Computed values

Formula; Space group; Case; Functional; Remark; Result
HfO2; Pca21; Ta on Hf's site, charge -2, spin 1/2, about C1 symmetry; PBEsol on HSE06 geometries; "this charge is never the stable one; the electron may be partly the host's own"; "net spin magnetization summed over all Hf sites 0.18 electrons; net spin magnetization summed over all O sites 0.28 electrons; net spin magnetization summed over all Ta sites 0.53 electrons"
inward diffusion of F at the Si-terminated TaSi2(10-12) surface; -; the most weakly bound atom of an adsorbed layer of 9.8 F atoms/nm² (10 per cell), with the others left on the surface, from its most stable site up to 2.15 Å deep to that 2.15 to 4.3 Å deep; rev-vdW-DF2; "not checked against measurements; the layer reconstructs the surface, and other reconstructions may be lower; metastable, as a structure with a displaced host atom lies over 1 eV lower; the saddle leads to a state with a displaced host atom; not the effective barrier, as the route passes a lower minimum that would trap the atom"; transition-state energy relative to the initial state, excluding zero-point energy 1.06 eV
cubic zinc selenide; -; vacancy–vacancy defect pair (V_Se–V_Zn), most favourable atomic arrangement for each defect charge; DD-r²SCAN; not checked against measurements; "(+/0) defect level above the top of the valence band 0.21 eV; linear pressure coefficient of ε(+1/0) − E_VBM -30 meV/GPa; pressure coefficient of E_C − ε(+1/0) 100 meV/GPa"
dissociation of adsorbed CH2C(CH2)NCHCH into adsorbed CH2C(CH2)N and C2H2 on Ni/Si-terminated NiSi(010) (lattice parameters b < a < c); -; -; harmonic transition-state theory on RPBE//rev-vdW-DF2; -; "log₁₀ of the forward rate constant k_f (s⁻¹) at 200 °C 4.1; log₁₀ of the forward rate constant k_f (s⁻¹) at 300 °C 5.5; log₁₀ of the forward rate constant k_f (s⁻¹) at 400 °C 6.6; log10 of the site-normalized backward rate constant in s⁻¹ at unit coverages, 300 °C 3.0"
elementary step N2H4* → NH2NH* + H* on EtCp-covered Ir(111) (1.9 EtCp nm⁻²); -; in-plane cell area 1.61 nm²; optB88-vdW//rev-vdW-DF2; "the same calculation in rev-vdW-DF2 missed its lab check on clean surfaces' barriers; the clean surface's cell may differ in width"; TS energy shift, covered minus clean surface, gas-referenced 0.44 eV
vanadium nitride; P-6m2; Ti solute, element-rich limits at μ_i = μ_i(pure element) or where a vacancy formation energy reaches zero, other compounds neglected; PBEsol on r²SCAN geometries; the same calculation in r2SCAN missed its lab check; "equilibrium E_a for V-vacancy-assisted diffusion from the ground-state site, V-rich 7.16 eV; activation energy for V-vacancy-mediated diffusion at equilibrium under N-rich conditions, referenced to the most stable site 4.40 eV"
ScF3(100) at its fivefold site; -; ligand transfer F* + SnCl4 → Cl* + SnFCl3, which hands Cl to a top Sc atom (originally bonded to 5 F), surface area of 1.62 nm² per cell; rev-vdW-DF2//r²SCAN+rVV10; "r2SCAN+rVV10 missed its lab check on barriers; no saddle was found"; "E(TS) − E(adsorbed state) 1.63 eV; overall barrier height with desorption, max(E_j − E_i) for state j after state i 1.63 eV"
a single In adatom at an A step (with a square microfacet) of Os(0001); -; -; RPBE; the same calculation in r2SCAN+rVV10 missed its lab check on metal adatoms; E_ads(step foot) relative to the gas-phase atom (negative = exothermic) -3.520 eV
MoCl5 adsorption complex on clean Al(111); -; molecularly adsorbed at 0.91 per nm²; r²SCAN+rVV10; -; "shortest bond length between an Mo atom of the adsorbate and an Al atom of the surface 2.75 Å; shortest bond length between an Cl atom of the adsorbate and an Al atom of the surface 2.34 Å; largest change in d(Mo–Cl) from the free to the adsorbed molecule 0.278 Å"
α-gallium nitride; -; Be–In defect pair (Be_Ga–In_Ga), charge 0, spin 1/2, about C1 symmetry, nucleus: N with 4 Ga at 1.95 Å, 2.99 Å from the atom with the most spin; r²SCAN on HSE06 geometries; in a test radical the isotropic part was over 25% off the all-electron value; "¹⁴N Fermi contact hyperfine constant 5.09 MHz; axial part b of the ¹⁴N hyperfine interaction (A∥ = a_iso + 2b) 2.91 MHz"
amorphous In-Ga-Zn-O (In:Ga:Zn = 1:3:6); -; "O atom (bonded to 1 In and 3 Zn; 2.84 Å from the defect) at an O vacancy (charge +2; the missing O was bonded to 1 In and 3 Zn; nearest metals Zn at 2.0 Å, Zn at 2.0 Å, In at 2.4 Å, Zn at 2.5 Å and Zn at 2.9 Å)"; r²SCAN; "not checked against measurements; a learned potential made the glass; without the cell's charged background, about 0.2 eV higher per unit of positive charge; with the core hole its sign may differ"; "ΔE_B(O 1s, initial state) with respect to the pristine-film O average 0.16 eV; initial-state O 1s core-level binding energy shift relative to the same atom in the defect-free structure 0.01 eV"
the aqueous cleavage of the Si-N bond of SiF2-NH in the ring SiF2NH(SiH2NH) (a cluster model of silicon nitride) by H3PO4; -; 3 further explicit waters, etchant at 1 mol/L, an alternative to the lowest path found, associative path; r²SCAN-D4/SMD//B3LYP-D4; "this method missed its lab check; ωB97M-V's Si-N barriers are far below those from measured etch rates"; overall free-energy barrier ΔG‡ (25 °C, largest climb from the reactants or any earlier minimum) 26.8 kJ mol⁻¹
amorphous Al2O3 with 7.2 OH per nm²; -; "N atom (bonded to C and W; accepting an H bond from O) of intact adsorbed W(NtBu)2(NMe2)2, coverage 0.45 per nm²"; HSE06 ΔSCF on r²SCAN+rVV10 geometries; "not checked against measurements; one small patch, and a learned potential made the glass; the surface is metastable, as it has a lower form; at best metastable, as a reacted form is lower"; core-level N 1s binding-energy shift (relative to N bonded to C and W in gaseous W(NtBu)2(NMe2)2) 0.24 eV
indium gallium oxide (amorphous, 1 In per 2 Ga); -; "O atom (bonded to 2 In and 1 Ga; 3.97 Å from the defect) at interstitial H (charge -1; as H on metal; nearest metals In at 1.8 Å, In at 1.9 Å, Ga at 2.6 Å, Ga at 3.0 Å and Ga at 3.1 Å)"; HSE06 on r²SCAN geometries; "such values missed their lab check; a learned potential made the glass; usually not the lowest form at this charge; includes a lasting rearrangement of the glass"; ¹⁷O quadrupole coupling C_Q (eQV_zz/h) 3.45 MHz
COOH* → COH* + O* on Rh(100); -; -; r²SCAN+rVV10//rev-vdW-DF2; not checked against measurements; reaction energy at infinite separation of the adsorbed species 0.03 eV
quartz (silica); P3221; Mg–P defect pair (Mg_Si–P_Si), most favourable atomic arrangement for each defect charge; HSE; "the supercell may bias an open shell's anisotropy; not checked against measurements"; "dE_f/dε for biaxial strain in the (001) plane, tension positive, q = 0 -39 meV/%; minimum ∂E_form/∂ε over orientations, uniaxial tension along [100] with lateral relaxation, charge state 0 -46 meV/%; maximum ∂E_form/∂ε over orientations, uniaxial tension along [100] with lateral relaxation, charge state 0 23 meV/%"
monoclinic zirconium dioxide; P21/c; C–Cl defect pair (C_O–Cl_O), charge 0, spin 1/2, on the O site with 4 Zr at a mean 2.21 Å and the O site with 3 Zr at a mean 2.09 Å, about C1 symmetry, nucleus: Zr with 6 O at 2.03 to 2.22 Å and 1 Cl at 2.44 Å, 4.71 Å from the atom with the most spin; PBEsol on HSE06 geometries; this charge is never the stable one; N↑ − N↓ in the atom's Voronoi cell 0.014 electrons
β-Si3N4(0001) functionalized with 6.0 NH2 and 6.0 NH per square nanometer; -; "reaction Ga-N-H* + AlMe3 → Ga-N-AlMe2* + CH4 (next cycle's ligand exchange; following N-H* + GaMe3 → N-GaMe2* + CH4 and then N-GaMe2* + NH3 → N-GaMe(NH2)* + CH4 and then N-GaMe(NH2)* + NH3 → N-Ga(NH2)2* + CH4; the grafted Ga is bonded to one N and one NH2 of the surface), in-plane supercell area of 1.50 nm²"; rev-vdW-DF2//r²SCAN+rVV10; r2SCAN+rVV10 missed its lab check on barriers; "E_act (adsorbed reactants → TS) 1.44 eV; TS energy relative to isolated reactants -0.24 eV; reverse energy barrier from the product state before desorption 1.11 eV"
(Li, Hf) co-doped layered hexagonal GaN with 8.33% Li and 16.7% Hf on the cation sites, layers held flat; -; zero external stress, random alloy modelled by one Ga36Hf8Li4N48 SQS; r²SCAN+rVV10; -; "cell volume normalized per cation site 22.99 Å3; lattice constant ratio (c/a) 1.354"
AlN(10-10) with one NH2 on each surface Al atom and one H on each surface N atom; -; "C atom (in C2H3O2, which has no bond to the surface; bonded to 2 O and C) of reacted acetic acid (split into C2H3O2 (with no bond to the surface) and H (on N)), θ = 1.08 nm⁻²"; r²SCAN on r²SCAN+rVV10 geometries; other products may be lower; "net Bader charge of the carbon atom in the ground state 1.67 e; C Bader charge (core-hole state, incl. hole charge) 0.46 e; Bader electrons gained by the adsorbate upon core-hole creation (overestimates the charge transfer) 0.14"
ligand-exchange intermediate for MoO2F2(g) + TiCl4(g) → MoO2ClF(g) + TiCl3F(g); -; spin singlet, original and newly formed bonds coexisting; ωB97X-D3(BJ); -; "ΔS(298 K, 1 bar) relative to separated reactants -159.1 J/(mol K); Hirshfeld group charge Q of the atoms originating from the first reactant -0.04 e"
interstitial H near the interface of Si2N2O on Si(001); -; 0.8 Å into the amorphous Si2N2O from interface 1, bonded to 1 Si at charge +1, bonded to 1 Si at charge -1; HSE; one site in one model; "net spin moment, q = -1 0.00 μB; nearest-neighbour distance of the H atom (H–Si), q = -1 1.486 Å; IAO partial charge on H (charge state -1) -0.22 e"
Ti3AlC(001)/m-HfO2(001)/Ti3AlC(001) stack; -; "Al atom (bonded to 7 Ti at 2.72 to 2.90 Å, 1 Al at 2.74 Å and 1 Hf at 3.35 Å; bonded to the added Al; in the electrode's outer plane) at Al on Ti's site (in the electrode's outer plane) in a stack"; LAK ΔSCF on r²SCAN geometries; "atoms' shifts narrowly missed their lab check; one small model of the interface; the stack's own moments are left out; the frozen core made Al's shifts 12% off in test molecules"; Al 2p core-level shift relative to the mean binding energy inside the defect-free electrode -0.36 eV
amorphous In-Ga-Zn-O (In:Ga:Zn = 1:1:2); -; Ga atom (bonded to 4 O at 1.82 to 1.86 Å) (the 3rd highest in coupling of 3 such), pristine, quenched model 7; HSE06 on r²SCAN geometries; "such values missed their lab check; a learned potential made the glass"; ⁷¹Ga quadrupolar coupling constant C_Q -15.2 MHz
the reaction CCHCHCHC* → CCHCHCC* + H* on Al/Co-terminated CoAl(110) precovered with 13.2 Al per nm²; -; 0.91 nm² cell; r²SCAN+rVV10//rev-vdW-DF2; "the same calculation in rev-vdW-DF2 missed its lab check on clean surfaces' barriers; the surface itself rearranges; the slab's lower magnetic state isn't used"; "transition-state energy relative to the adsorbed reactant 1.41 eV; reverse barrier referenced to the products adsorbed separately 1.16 eV; TS energy shift, covered minus clean surface, gas-referenced 1.10 eV"
the gas-phase protolysis Si(CH3)(OCH3)3 + CH3OH → Si(OCH3)4 + CH4; -; -; ωB97X-D3(BJ); -; "length of the new silicon–oxygen bond in the first reaction product 1.63 Å; Mayer bond order of the new Si-O bond in the first product 1.21; q_Hirshfeld(Si) in product 1 0.55 e; d(H–C) of the new bond in the second product 1.10 Å; H-C Mayer BO (bond formed, product 2) 1.00"
copper; Fm-3m; silver atoms randomly occupying copper lattice sites, c = 25.0/100 per lattice site, no phonons, direction-averaged; LDA + Kubo-Greenwood on PBEsol geometries; -; "residual resistivity ρ_0 1.5 uOhm cm; ratio of residual resistivity ρ_0 to defect content 0.060 μΩ cm per % of sites"
titanium carbide; Fm-3m; substitutional Fe impurity at the C site (Fe_C); r²SCAN; not checked against measurements; Fe impurity formation energy, referenced to bulk Fe and diamond 5.08 eV
gallium zinc oxide (amorphous, 1 Ga per 1 Zn); -; "Ga atom (bonded to 5 O; 3.37 Å from the defect) at an O vacancy (charge 0; the missing O was bonded to 1 Ga and 3 Zn; nearest metals Zn at 1.6 Å, Ga at 1.6 Å, Zn at 1.8 Å, Ga at 3.0 Å and Zn at 3.0 Å)"; LAK on r²SCAN geometries; "such values missed their lab check; a learned potential made the glass"; ⁷¹Ga quadrupolar coupling constant C_Q 10.9 MHz
a regular Ge-Ge bond with added 2 H near the interface of nitrided GeO2 on Ge(001); -; 1.1 Å into the Ge from interface 2; HISS; "one site in one model; shallow levels aren't counted; the passivant doesn't stay bonded at the defect; its depth differs with its charge"; "q(E_F = E_VBM), Ge 2 e; stable charge state with the Fermi level at the conduction band minimum of Ge 0.00 e"
rutile TiO2; P42/mnm; Tc on Ti's site, charge -2, spin 3/2, about Cs symmetry, nucleus: Tc with 6 O at 1.97 to 2.06 Å, part of the defect and with the most spin; HSE; "not checked against measurements; this charge is never the stable one"; "⁹⁹Tc nuclear quadrupole coupling constant (NQCC), eQV_zz/h -16.8 MHz; EFG asymmetry (V_xx − V_yy)/V_zz 0.71"
3C-silicon carbide; -; substitutional Ir impurity at the Si site (Ir_Si), total magnetic moment 0 μB for q = +1 and 1 μB for q = 0; HISS; such values missed their lab check; photoluminescence linewidth at 0 K for recombination of a valence-band hole with the defect in charge state 0 0.38 eV